We ran r2SCAN meta-GGA on CdPbS2 in P4/mmm and found that its DOS near E_F (about ±0.2 eV) is 0.099 states/eV per atom.